DFT results

| Compound | Space group | System | Method | Remark | Effective mass of electrons [m_0] |
|---|---|---|---|---|---|
| AgF$_2$H | R-3m, #166 | - | DFT-PBE | - | 0.58 |
| In2AlGaSSe3 | P3m1 | -0.8% uniaxial strain along [1-100] | DFT (LDA) | - | 0.12 |
| ordered Sc$_{0.25}$In$_{0.25}$Al$_{0.5}$N | P2/m, #10 | - | mBJ | doubtful | 0.72 |
| RbNaGeF6 | P3m1 | - | vdW-DF | - | 0.72 |